Relaxed structures from a DFT study of Ga on Hf's site near the interface of amorphous HfO2 on amorphous InGaZnO4

They can include metastable forms and reference structures, such as a clean host or a free molecule. Learned potentials proposed many of the starting structures, and made any amorphous part.

A periodic cell (Ga21Hf39In20O160Zn20, net moment 1 μB), relaxed in r2SCAN:
260
Lattice="11 0 0 0 11 0 0 0 26.3517" pbc="T T T"
O 7.874 1.054 0.048
O 6.048 8.422 0.133
In 1.731 9.346 0.178
O 5.188 0.097 0.477
O 4.397 5.783 0.478
Ga 0.939 4.294 0.671
O 3.433 8.305 0.675
In 9.531 2.178 0.868
O 10.416 5.586 0.878
Zn 5.23 2.03 0.968
O 0.228 7.975 1.085
O 7.637 9.796 1.533
Zn 7 7.547 1.62
O 7.208 5.459 1.694
In 4.829 9.591 1.834
In 9.711 9.583 1.837
O 0.763 10.294 1.843
In 1.92 1.03 1.907
O 1.877 5.358 1.93
O 0.808 2.846 1.977
Zn 7.274 0.615 2.063
O 3.685 2.159 2.205
Ga 9.023 5.518 2.229
In 3.643 6.638 2.249
O 6.635 2.446 2.334
O 8.822 7.473 2.292
Ga 0.659 6.747 2.409
O 9.271 0.874 2.628
O 9.246 3.664 2.627
Zn 6.184 4.231 2.849
O 5.376 7.781 2.805
Zn 2.963 3.783 2.888
O 3.205 10.446 2.877
O 1.969 7.806 3.129
O 5.859 10.886 3.4
O 4.519 4.893 3.461
O 10.48 5.93 3.618
Ga 1.593 9.603 3.569
Zn 4.242 0.954 3.729
Zn 8.14 2.475 3.828
In 0.122 3.842 3.772
O 10.358 9.313 3.914
O 1.228 0.642 4.095
O 7.689 6.01 4.536
In 9.156 7.617 4.505
In 10.198 0.403 4.584
O 2.008 4.028 4.574
In 5.815 7.211 4.77
Ga 6.853 10.398 4.838
O 3.691 6.833 4.94
O 6.787 3.277 5.039
O 7.325 8.675 4.982
O 8.18 0.699 5.223
O 10.208 2.659 5.193
O 3.744 1.752 5.405
O 2.049 9.431 5.434
In 3.666 4.815 5.548
Ga 7.28 4.823 5.883
In 2.021 0.633 6.084
Zn 5.438 2.179 6.068
Ga 3.004 8.018 6.118
O 5.982 0.1 6.325
O 5.653 5.616 6.318
O 9.937 7.529 6.467
O 10.96 10.762 6.495
O 4.767 8.478 6.705
Zn 0.4 8.818 6.764
Ga 10.64 3.073 6.939
Ga 7.742 0.993 7.08
O 0.084 4.783 7.432
O 8.346 4.909 7.393
O 1.839 7.447 7.408
Ga 4.881 10.152 7.465
O 1.003 1.94 7.608
O 3.293 4.505 7.575
Ga 9.771 6.114 7.583
O 6.467 2.257 7.709
Zn 5.554 6.969 7.732
O 3.141 10.726 7.699
O 9.196 2.183 7.761
Zn 1.754 5.622 8.087
O 8.456 10.61 8.07
In 10.4 0.408 8.44
O 7.195 7.28 8.69
O 0.592 9.548 8.834
In 7.802 3.477 8.922
O 5.741 10.417 9.044
Zn 2.024 2.284 9.167
Ga 2.376 10.003 9.249
Ga 4.203 4.535 9.261
O 4.509 6.445 9.261
O 10.254 6.691 9.328
In 7.557 9.203 9.26
Zn 5.501 1.396 9.44
O 3.934 2.679 9.555
O 6.098 4.48 10.01
O 3.636 8.907 10.001
O 2.396 5.397 10.108
Ga 10.894 8.348 10.071
O 2.152 0.472 10.284
O 7.175 1.967 10.281
O 10.092 0.938 10.411
Ga 3.147 7.143 10.538
O 9.029 3.974 10.579
In 6.326 6.599 10.556
O 9.269 9.046 10.606
Ga 9.632 5.7 10.775
O 1.339 2.759 10.952
O 1.386 7.904 11.074
O 6.483 8.778 11.093
Ga 4.912 9.844 11.103
O 5.059 0.672 11.31
In 8.309 0.65 11.362
Zn 0.647 0.612 11.561
In 3.387 1.839 11.577
Ga 1.7 4.416 11.638
O 8.18 6.434 11.618
Zn 6.748 3.334 11.703
O 10.998 5.224 11.908
O 4.537 6.748 11.879
O 3.487 3.918 12.148
In 9.862 3.231 12.44
In 8.57 8.443 12.55
O 0.283 9.954 12.567
O 4.22 9.415 12.784
O 7.924 2.167 12.89
Ga 4.458 5.229 12.887
Ga 1.049 8.325 12.962
O 8.077 10.502 13.03
O 6.18 4.525 13.142
O 10.771 1.556 13.196
O 2.641 1.013 13.33
O 10.381 7.487 13.365
O 2.004 6.693 13.45
Zn 5.505 8.246 13.483
O 1.166 3.916 13.591
Zn 7.755 5.783 13.702
O 7.204 7.614 13.838
O 9.383 4.599 13.982
Zn 10.262 10.718 13.951
Hf 0.214 5.723 14.13
Zn 3.273 10.319 14.156
Hf 1.422 2.122 14.463
Hf 7.42 0.972 14.627
O 4.251 5.519 14.716
O 1.842 8.856 14.743
O 5.65 2.262 15.066
Hf 2.978 7.133 15.27
O 4.701 8.214 15.323
Hf 5.663 4.239 15.399
O 8.968 10.886 15.394
O 0.666 0.317 15.524
O 8.427 2.357 15.725
O 7.338 5.199 15.665
O 6.089 10.835 15.726
O 2.872 2.621 15.843
O 1.637 5.654 15.835
O 0.087 2.797 15.93
O 10.189 6.015 15.914
O 3.354 10.732 16.061
Hf 9.178 4.27 16.195
Hf 4.512 1.273 16.518
Hf 10 1.16 16.582
Hf 1.293 9.731 16.71
Hf 5.822 9.047 16.773
O 7.498 8.054 16.921
O 2.391 7.852 17.14
O 10.793 8.259 17.131
O 5.375 4.285 17.337
Hf 1.75 3.351 17.476
Hf 0.588 6.409 17.453
O 10.867 4.335 17.658
O 10.457 10.601 17.832
O 5.073 7.412 17.917
O 5.839 1.477 18.036
O 8.29 4.623 17.961
Hf 9.025 8.757 18.13
Hf 6.725 6.112 18.152
O 9.317 1.986 18.307
O 3.458 2.286 18.262
O 2.238 10.256 18.345
O 5.085 9.924 18.531
O 1.018 1.96 18.639
O 2.096 5.14 18.56
O 7.938 10.404 18.556
Hf 3.52 8.498 19.01
Hf 5.196 3.228 19.157
O 8.099 7.189 19.194
Hf 9.799 3.795 19.31
O 10.57 6.117 19.326
Hf 9.629 0.426 19.645
Hf 6.28 0.262 19.73
Hf 2.54 0.839 19.676
O 5.818 5.3 19.706
O 1.645 7.759 19.684
O 9.962 8.902 19.973
O 6.827 2.518 20.158
O 4.543 1.286 20.358
Hf 1.365 5.751 20.384
O 8.612 4.801 20.549
O 0.474 0.162 20.605
O 2.956 9.91 20.614
O 0.41 4.015 20.714
O 4.237 7.583 20.664
O 9.647 2.209 20.775
O 4.135 3.843 20.799
O 8.06 0.15 20.921
Hf 9.241 6.715 20.913
Hf 0.777 9.112 21.029
O 2.256 1.978 21.379
O 5.9 9.954 21.477
Hf 4.65 5.711 21.596
Hf 7.53 3.538 21.742
O 0.149 7.021 21.754
Hf 0.364 2.211 21.862
O 7.852 7.824 21.856
O 2.532 5.917 22.002
Hf 4.126 2.337 22.328
O 6.484 5.194 22.304
Hf 4.138 9.157 22.275
Hf 7.849 9.778 22.413
O 2.058 8.679 22.607
O 10.007 9.533 22.56
O 4.128 0.246 22.712
O 6.143 2.432 22.853
O 8.948 5.64 22.887
O 5.038 7.379 23.09
O 8.67 2.887 23.283
O 4.103 4.242 23.276
O 0.562 0.769 23.427
O 0.41 3.351 23.508
Hf 1.513 6.949 23.468
Hf 7.241 6.713 23.564
O 8.45 0.084 24.024
O 7.196 8.745 24.123
O 3.282 1.778 24.207
Hf 9.719 4.365 24.338
Hf 10.342 10.384 24.366
O 3.979 9.349 24.496
O 6.038 0.333 24.582
Hf 7.213 2.014 24.608
O 0.086 5.993 24.599
O 2.951 6.389 24.735
O 5.869 5.874 24.899
O 0.579 8.605 24.854
Ga 4.179 0.183 25.021
Hf 1.252 1.936 24.984
Hf 4.061 4.463 25.245
O 8.455 6.346 25.293
Hf 4.576 7.516 25.325
O 5.582 3.102 25.715
O 8.281 3.593 25.653
Hf 7.219 10.051 25.782
O 10.822 0.746 25.915
O 10.802 3.293 25.908
O 2.345 3.611 25.942
Hf 10.145 7.262 25.866
O 9.272 9.233 25.893
O 2.433 0.356 26.116
Zn 6.965 4.925 26.215

A periodic cell (Ga21Hf39In20O160Zn20, net moment 1 μB), relaxed in r2SCAN:
260
Lattice="11 0 0 0 11 0 0 0 26.3517" pbc="T T T"
O 7.967 1.111 0.036
In 1.753 9.355 0.13
O 6.033 8.44 0.162
O 4.384 5.719 0.453
O 5.561 0.169 0.696
Ga 0.843 4.338 0.695
O 3.433 8.286 0.665
O 10.379 5.61 0.87
Zn 5.226 2.119 0.992
In 9.64 2.101 0.953
O 0.229 7.984 1.089
O 7.729 9.779 1.534
Zn 7.009 7.543 1.634
O 7.19 5.456 1.724
In 4.827 9.548 1.807
O 0.798 10.3 1.811
In 1.918 1.043 1.885
In 9.761 9.556 1.864
Zn 7.249 0.597 2.045
O 0.732 2.815 1.955
O 1.837 5.347 1.979
O 3.666 2.168 2.184
Ga 9.011 5.516 2.233
In 3.651 6.601 2.211
O 8.82 7.46 2.323
O 6.623 2.432 2.393
Ga 0.666 6.779 2.441
O 9.268 0.858 2.68
O 9.245 3.672 2.652
O 5.371 7.753 2.805
O 3.232 10.469 2.811
Zn 2.969 3.793 2.891
Zn 6.226 4.227 2.944
O 2.005 7.822 3.121
O 5.864 10.833 3.413
O 4.521 4.881 3.477
O 10.489 5.941 3.633
Ga 1.637 9.617 3.56
Zn 4.276 0.949 3.704
Zn 8.156 2.443 3.842
In 0.121 3.855 3.786
O 10.397 9.296 3.925
O 1.25 0.623 4.079
O 7.686 5.995 4.546
In 9.159 7.606 4.521
In 10.22 0.386 4.605
O 2.011 3.99 4.58
In 5.811 7.198 4.774
Ga 6.866 10.382 4.854
O 6.798 3.28 5.042
O 3.69 6.821 4.957
O 7.33 8.656 4.997
O 8.194 0.683 5.24
O 10.227 2.642 5.198
O 3.766 1.741 5.381
O 2.106 9.45 5.418
In 3.662 4.807 5.558
Ga 7.285 4.82 5.904
In 2.047 0.632 6.078
Zn 5.451 2.17 6.067
Ga 3.017 8.022 6.123
O 5.992 0.095 6.335
O 5.655 5.605 6.33
O 9.941 7.527 6.478
O 10.99 10.747 6.499
O 4.779 8.474 6.714
Zn 0.41 8.81 6.777
Ga 10.652 3.068 6.944
Ga 7.751 0.986 7.092
O 0.092 4.782 7.428
O 8.355 4.903 7.405
O 1.84 7.453 7.402
Ga 4.89 10.148 7.474
O 1.017 1.934 7.602
O 3.288 4.502 7.582
Ga 9.778 6.111 7.593
O 6.477 2.257 7.708
Zn 5.564 6.964 7.737
O 3.153 10.73 7.705
O 9.209 2.178 7.766
Zn 1.756 5.629 8.096
O 8.472 10.6 8.073
In 10.414 0.404 8.442
O 7.205 7.273 8.694
O 0.599 9.545 8.841
In 7.811 3.471 8.93
O 5.754 10.417 9.051
Zn 2.029 2.284 9.166
Ga 4.207 4.534 9.265
O 4.514 6.442 9.264
O 10.265 6.69 9.334
In 7.566 9.196 9.264
Ga 2.382 10.004 9.253
Zn 5.506 1.397 9.444
O 3.939 2.678 9.554
O 6.102 4.476 10.013
O 3.646 8.906 9.994
O 2.398 5.402 10.109
Ga 10.9 8.349 10.082
O 2.154 0.472 10.285
O 7.183 1.961 10.28
O 10.101 0.935 10.41
Ga 3.153 7.145 10.544
O 9.039 3.973 10.58
In 6.331 6.594 10.56
O 9.273 9.042 10.61
Ga 9.635 5.701 10.779
O 1.343 2.762 10.945
O 1.396 7.909 11.079
O 6.486 8.773 11.093
Ga 4.92 9.846 11.1
O 5.06 0.675 11.31
In 8.32 0.648 11.364
Zn 0.652 0.607 11.566
In 3.387 1.84 11.578
Ga 1.701 4.417 11.638
O 8.182 6.433 11.62
Zn 6.747 3.328 11.705
O 0.002 5.227 11.909
O 4.541 6.747 11.883
O 3.487 3.92 12.145
In 9.864 3.23 12.442
In 8.572 8.442 12.556
O 0.273 9.947 12.563
O 4.219 9.416 12.774
O 7.924 2.165 12.888
Ga 4.457 5.227 12.89
Ga 1.05 8.324 12.966
O 8.069 10.499 13.026
O 6.179 4.523 13.141
O 10.767 1.55 13.191
O 2.63 1.007 13.322
O 2.005 6.685 13.448
O 10.382 7.483 13.364
Zn 5.502 8.244 13.474
O 1.16 3.908 13.587
Zn 7.751 5.782 13.706
O 7.201 7.614 13.838
O 9.379 4.598 13.98
Zn 10.259 10.716 13.952
Hf 0.214 5.72 14.129
Zn 3.274 10.315 14.152
Hf 1.418 2.115 14.464
Hf 7.413 0.97 14.623
O 4.248 5.513 14.719
O 1.839 8.853 14.735
O 5.642 2.255 15.061
Hf 2.976 7.129 15.267
O 4.694 8.215 15.31
Hf 5.659 4.232 15.401
O 8.96 10.884 15.39
O 0.656 0.315 15.517
O 8.417 2.357 15.722
O 7.333 5.197 15.667
O 6.082 10.829 15.716
O 2.867 2.619 15.839
O 1.631 5.65 15.831
O 0.078 2.796 15.926
O 10.182 6.015 15.908
O 3.341 10.732 16.052
Hf 9.175 4.268 16.192
Hf 4.508 1.264 16.517
Hf 9.99 1.158 16.58
Hf 1.285 9.732 16.707
Hf 5.826 9.037 16.762
O 7.501 8.042 16.921
O 2.384 7.851 17.131
O 10.784 8.258 17.128
O 5.368 4.273 17.334
Hf 0.578 6.41 17.446
Hf 1.744 3.353 17.471
O 10.86 4.338 17.653
O 10.453 10.6 17.823
O 5.071 7.396 17.891
O 5.833 1.468 18.032
O 8.286 4.615 17.959
Hf 6.721 6.102 18.147
Hf 9.018 8.75 18.135
O 9.304 1.976 18.305
O 3.448 2.281 18.256
O 2.225 10.265 18.338
O 5.077 9.913 18.506
O 1.003 1.975 18.641
O 2.089 5.143 18.554
O 7.931 10.394 18.553
Hf 3.525 8.489 18.992
Hf 5.191 3.209 19.155
O 8.089 7.181 19.203
Hf 9.792 3.779 19.302
O 10.556 6.126 19.319
Hf 9.632 0.411 19.647
Hf 6.277 0.243 19.735
Hf 2.533 0.841 19.673
O 5.815 5.286 19.697
O 1.629 7.766 19.662
O 9.95 8.941 19.976
O 6.807 2.49 20.179
O 4.528 1.259 20.358
Hf 1.359 5.762 20.37
O 0.48 0.166 20.604
O 8.6 4.764 20.553
O 4.221 7.568 20.626
O 2.958 9.912 20.596
O 0.394 4.033 20.711
O 9.647 2.204 20.77
O 4.137 3.817 20.791
O 8.066 0.162 20.921
Hf 9.229 6.68 20.913
Hf 0.785 9.115 21.004
O 2.241 1.99 21.372
O 5.943 9.905 21.416
Hf 4.658 5.707 21.582
O 0.134 7.035 21.744
Hf 7.522 3.499 21.755
Hf 0.352 2.238 21.859
O 7.87 7.815 21.868
O 2.519 5.919 21.988
Hf 4.147 9.211 22.247
Hf 4.101 2.32 22.331
O 6.497 5.171 22.294
Hf 7.831 9.766 22.385
O 2.046 8.685 22.58
O 9.971 9.581 22.585
O 4.011 0.218 22.797
O 6.136 2.361 22.913
O 8.939 5.64 22.865
O 5.041 7.372 23.048
O 4.142 4.295 23.214
O 8.682 2.864 23.294
O 0.518 0.822 23.435
Hf 1.514 6.962 23.439
O 0.388 3.402 23.505
Hf 7.216 6.722 23.557
O 8.306 0.091 24.049
O 7.107 8.783 24.121
O 3.2 2.115 24.249
Hf 9.663 4.422 24.336
Hf 10.299 10.432 24.367
O 3.93 9.282 24.478
O 0.082 6.022 24.591
Ga 3.882 0.22 24.654
Hf 7.229 2.093 24.675
O 2.939 6.372 24.718
O 0.563 8.66 24.839
O 5.79 0.41 24.945
O 5.854 5.892 24.879
Hf 1.2 2.06 24.959
Hf 3.963 4.403 25.174
O 8.459 6.431 25.253
Hf 4.567 7.497 25.289
O 8.138 3.73 25.548
O 5.55 3.155 25.755
Hf 10.148 7.292 25.844
Hf 7.253 10.038 25.819
O 10.872 0.757 25.942
O 10.691 3.318 25.911
O 9.267 9.255 25.863
O 2.502 0.343 26.018
O 2.223 3.705 25.982
Zn 6.774 4.924 26.283

A periodic cell (Ga21Hf39In20O160Zn20, charge +1), relaxed in r2SCAN:
260
Lattice="11 0 0 0 11 0 0 0 26.3517" pbc="T T T"
O 7.925 1.11 0.064
O 6.022 8.495 0.191
In 1.737 9.332 0.156
O 5.42 0.32 0.483
O 4.393 5.758 0.464
Ga 0.876 4.352 0.695
O 3.442 8.302 0.666
O 10.393 5.62 0.876
In 9.644 2.138 0.951
Zn 5.237 2.307 1.06
O 0.222 7.993 1.091
O 7.719 9.817 1.532
O 7.204 5.472 1.741
Zn 6.998 7.541 1.672
In 4.846 9.565 1.777
O 0.794 10.311 1.816
In 1.91 1.059 1.873
In 9.761 9.57 1.892
Zn 7.321 0.668 2.047
O 0.739 2.834 1.951
O 1.847 5.365 1.983
O 3.659 2.19 2.182
Ga 9.028 5.538 2.239
In 3.662 6.613 2.243
O 8.822 7.49 2.32
O 6.646 2.472 2.407
Ga 0.672 6.793 2.447
O 9.307 0.855 2.658
O 9.251 3.684 2.653
O 5.372 7.782 2.82
O 3.25 10.492 2.763
Zn 2.967 3.804 2.916
Zn 6.272 4.27 3.027
O 2.008 7.848 3.106
O 5.865 10.879 3.303
O 4.524 4.884 3.48
O 10.485 5.958 3.631
Ga 1.655 9.642 3.553
Zn 4.26 0.964 3.699
In 0.126 3.872 3.789
Zn 8.2 2.486 3.903
O 10.396 9.306 3.937
O 1.264 0.638 4.068
In 9.152 7.627 4.532
In 10.232 0.392 4.606
O 2.004 4.01 4.592
O 7.672 6.028 4.558
In 5.801 7.245 4.803
Ga 6.852 10.425 4.78
O 3.678 6.832 4.93
O 7.326 8.706 4.943
O 6.79 3.33 5.033
O 8.184 0.716 5.199
O 10.209 2.653 5.186
O 3.763 1.764 5.364
O 2.143 9.483 5.393
In 3.66 4.828 5.567
Ga 7.275 4.858 5.927
In 2.053 0.644 6.08
Zn 5.444 2.195 6.061
Ga 3.008 8.033 6.101
O 5.971 0.11 6.264
O 5.641 5.636 6.336
O 9.924 7.536 6.487
O 0.001 10.748 6.492
O 4.784 8.476 6.682
Zn 0.398 8.811 6.797
Ga 10.644 3.076 6.941
Ga 7.746 0.98 7.071
O 0.087 4.791 7.417
O 8.353 4.905 7.415
O 1.833 7.457 7.374
Ga 4.896 10.159 7.434
O 1.012 1.942 7.59
O 3.285 4.512 7.583
Ga 9.772 6.117 7.602
O 6.478 2.251 7.688
O 3.159 10.731 7.694
O 9.203 2.174 7.751
Zn 5.545 6.984 7.756
O 8.476 10.587 8.027
Zn 1.75 5.636 8.1
In 10.408 0.403 8.436
O 7.202 7.277 8.686
O 0.599 9.543 8.835
In 7.806 3.462 8.93
O 5.769 10.425 9
Zn 2.019 2.287 9.164
In 7.565 9.203 9.25
Ga 2.387 10.006 9.245
Ga 4.201 4.533 9.273
O 4.508 6.442 9.274
O 10.27 6.689 9.338
Zn 5.497 1.388 9.434
O 3.934 2.675 9.544
O 6.1 4.474 10.012
O 3.646 8.905 9.989
O 2.392 5.403 10.109
Ga 10.898 8.354 10.087
O 2.141 0.473 10.273
O 7.173 1.953 10.274
O 10.091 0.931 10.402
O 9.029 3.97 10.582
In 6.334 6.595 10.558
Ga 3.151 7.144 10.553
O 9.267 9.047 10.602
Ga 9.633 5.697 10.781
O 1.338 2.76 10.945
O 1.396 7.909 11.08
O 6.481 8.779 11.079
Ga 4.909 9.834 11.109
O 5.047 0.66 11.29
In 8.312 0.643 11.362
Zn 0.643 0.601 11.56
In 3.38 1.834 11.57
Ga 1.699 4.413 11.64
O 8.182 6.435 11.62
Zn 6.753 3.331 11.702
O 10.995 5.216 11.913
O 4.545 6.743 11.889
O 3.491 3.915 12.133
In 9.861 3.225 12.444
In 8.573 8.44 12.553
O 0.266 9.94 12.559
O 4.211 9.403 12.779
O 7.922 2.16 12.886
Ga 4.463 5.215 12.888
Ga 1.046 8.318 12.967
O 8.072 10.496 13.028
O 6.186 4.518 13.149
O 10.765 1.544 13.19
O 2.631 1.001 13.319
O 2.002 6.675 13.443
O 10.38 7.476 13.366
Zn 5.498 8.225 13.465
O 1.162 3.901 13.59
Zn 7.754 5.782 13.717
O 7.202 7.613 13.839
Zn 10.254 10.709 13.949
O 9.376 4.59 13.988
Hf 0.211 5.712 14.129
Zn 3.268 10.309 14.15
Hf 1.417 2.106 14.46
Hf 7.416 0.964 14.622
O 4.247 5.495 14.718
O 1.838 8.841 14.733
O 5.646 2.246 15.063
Hf 2.979 7.113 15.258
O 4.699 8.197 15.305
Hf 5.663 4.222 15.401
O 8.958 10.874 15.394
O 0.654 0.301 15.519
O 8.422 2.348 15.727
O 7.333 5.195 15.69
O 6.083 10.819 15.714
O 2.868 2.6 15.841
O 1.634 5.639 15.83
O 0.083 2.78 15.934
O 10.186 6.004 15.917
O 3.338 10.718 16.054
Hf 9.178 4.257 16.198
Hf 4.512 1.248 16.512
Hf 9.991 1.143 16.583
Hf 5.837 9.021 16.743
Hf 1.292 9.717 16.699
O 7.513 8.03 16.92
O 2.396 7.835 17.125
O 10.795 8.243 17.136
O 5.372 4.262 17.338
Hf 0.59 6.394 17.445
Hf 1.745 3.332 17.469
O 10.865 4.322 17.659
O 10.449 10.583 17.834
O 5.082 7.381 17.887
O 5.841 1.459 18.031
O 8.293 4.596 17.976
Hf 6.728 6.082 18.14
Hf 9.026 8.735 18.132
O 9.312 1.965 18.317
O 3.456 2.263 18.257
O 2.221 10.235 18.344
O 5.078 9.9 18.485
O 1.014 1.955 18.649
O 2.099 5.12 18.555
O 7.939 10.379 18.563
Hf 3.544 8.465 18.968
Hf 5.194 3.194 19.151
O 8.097 7.161 19.2
Hf 9.794 3.773 19.309
O 10.566 6.095 19.334
O 1.645 7.734 19.643
Hf 6.277 0.223 19.72
Hf 9.626 0.402 19.65
Hf 2.546 0.824 19.659
O 5.822 5.269 19.702
O 9.957 8.893 19.987
O 6.803 2.473 20.191
O 4.535 1.24 20.359
Hf 1.369 5.731 20.367
O 0.475 0.145 20.607
O 8.616 4.752 20.587
O 4.227 7.543 20.617
O 2.971 9.889 20.59
O 0.419 3.998 20.711
O 9.64 2.193 20.788
O 4.144 3.795 20.801
O 8.057 0.153 20.928
Hf 9.236 6.691 20.907
Hf 0.819 9.088 20.957
O 2.261 1.941 21.379
O 5.941 9.866 21.381
Hf 4.667 5.685 21.574
O 0.149 7.033 21.743
Hf 0.368 2.206 21.84
Hf 7.525 3.471 21.755
O 7.858 7.809 21.873
O 2.53 5.905 21.991
Hf 4.16 9.177 22.223
Hf 4.114 2.296 22.334
O 6.502 5.142 22.309
Hf 7.805 9.764 22.385
O 2.042 8.686 22.565
O 9.904 9.593 22.607
O 4.124 0.187 22.819
O 8.952 5.66 22.886
O 6.145 2.314 22.965
O 5.047 7.361 23.041
O 4.148 4.265 23.231
O 8.669 2.867 23.325
O 0.519 0.799 23.436
Hf 1.525 6.964 23.423
O 0.37 3.381 23.492
Hf 7.217 6.709 23.546
O 8.221 0.093 24.089
O 7.084 8.767 24.142
O 3.141 2.046 24.208
Hf 9.684 4.422 24.325
Hf 10.309 10.423 24.357
O 3.867 9.255 24.466
Ga 3.726 0.176 24.618
O 0.1 6.02 24.591
Hf 7.244 2.128 24.713
O 2.952 6.377 24.718
O 0.556 8.675 24.836
O 5.856 5.904 24.89
Hf 1.173 2.071 24.956
Hf 3.979 4.447 25.184
O 8.452 6.435 25.276
Hf 4.566 7.511 25.296
O 5.594 0.328 25.359
O 8.17 3.729 25.582
O 5.563 3.172 25.74
Hf 10.159 7.274 25.846
Hf 7.347 9.986 25.825
O 10.803 0.793 25.926
O 10.712 3.355 25.914
O 9.28 9.242 25.867
O 2.427 0.328 26.018
O 2.251 3.698 25.975
Zn 6.832 4.982 26.282
